| formula | system | theory | Ga-Cl bond distance (bond that forms during the reaction) [Å] | MBO(Ga–Cl) for the bond formed during the reaction |
|---|---|---|---|---|
| the transition state of the gas-phase ligand exchange RhCl3 + Ga(CH3)3 → Rh(CH3)Cl2 + Ga(CH3)2Cl | singlet path, step 2 of 2 | ωB97X-D3(BJ) | 2.37 | 0.43 |